First-principles data

When substitutional Au on the Zn site in Ti₂TaZn₆ (space group No. 191) (1/18 substitution) is calculated with DFT (r2SCAN), the substitutional energy is -0.21 eV. When substitutional H on the O site (6-fold site) in Ca₆SnO₈ (space group No. 225) (1/16 substitution) is calculated with DFT-PBEsol, the substitutional energy is 6.29 eV. When substitutional Cd on the Al site (site 2 of 2) in InGaAlSb₃ (space group No. 6) (1/4 substitution) is calculated with DFT (r2SCAN), the substitutional energy is 0.68 eV. We ran hybrid DFT (HSE06) on substitutional Cd on the Cu site in CuInTe₂ (space group No. 31) (1/8 substitution) (remark: doubtful) and found that its substitutional energy is 0.24 eV. We ran DFT-PBEsol on substitutional Zn on the Al site in PdAl (space group No. 198) (1/16 substitution) and found that its substitutional energy is 0.98 eV. We ran DFT-PBEsol on substitutional Pb on the Ag site in Zr₂Ag (space group No. 139) (1/9 substitution) and found that its substitutional energy is 0.13 eV. When substitutional Se on the Te site in Pt₂Bi₃Te (space group No. 147) (1/6 substitution) is calculated with r2SCAN+SOC (remark: doubtful: it includes the strain energy of another functional's geometry), the substitutional energy is 0.06 eV. When Pb substituting for Ag in chalcopyrite AgAlSe2 (space group I-42d) (1 in 10) is calculated with r2SCAN+rVV10, the substitutional energy is 1.61 eV. We ran DFT-PBEsol on Cu substituting for Zn in MoZn6 (space group Fm-3m) (1 in 24) and found that its substitutional energy is 0.86 eV. We ran r2SCAN+rVV10 on substitutional Cu on the Ni site (site 1 of 2) in Hf₂TiPd₂Ni₂Sb₄ (space group No. 1) (1/6 substitution) and found that its substitutional energy is 0.78 eV. When substitutional As on the Sb site (5-fold site) in a sheet of InSb₂S₄F (1/8 substitution) is calculated with DFT (r2SCAN), the substitutional energy is 0.31 eV. We ran AM05 on Ta substituting for Hf (15-fold site) in Hf2Ni12P7 (space group P-6) (1 in 4) (remark: doubtful: it includes the strain energy of another functional's geometry) and found that its substitutional energy is 1.53 eV.